sinoite (disilicon dinitride oxide), -2% uniaxial strain along [100] by PET-OMat-S (machine-learned potential) -> lowest optical phonon at the zone centre (negative if imaginary) 159.3 cm⁻¹
ordered AlP0.5Sb0.5 (R3m, #160), on the lattice of Al2AsSb by PET-OMat-S (machine-learned potential) -> lowest optical phonon at the zone centre (negative if imaginary) 74.66 cm⁻¹
MgSnSeTe (Ima2, #46) by SevenNet-0 (machine-learned potential) -> lowest optical phonon at the zone centre (negative if imaginary) -50.21 cm⁻¹
TiTaSi2 (P-6m2, #187) by PET-OMAD-S (machine-learned potential) -> lowest optical phonon at the zone centre (negative if imaginary) 144.3 cm⁻¹
TaWMoN3 (R3, #146), +1.5% biaxial strain in the (0001) plane, other dimensions held by PET-MAD-S 1.6 (machine-learned potential) -> lowest optical phonon at the zone centre (negative if imaginary) 147.3 cm⁻¹
Mn5Co4Pd (P4/mmm, #123) by PET-OMat-S (machine-learned potential) -> lowest optical phonon at the zone centre (negative if imaginary) 76.29 cm⁻¹
MgSnZn2O4 (P3m1, #156) by MACE-MPA-0 (machine-learned potential) -> lowest optical phonon at the zone centre (negative if imaginary) 33.80 cm⁻¹
Sc2LuAlO6 (R3, #146) by SevenNet-0 (machine-learned potential) -> lowest optical phonon at the zone centre (negative if imaginary) 154.2 cm⁻¹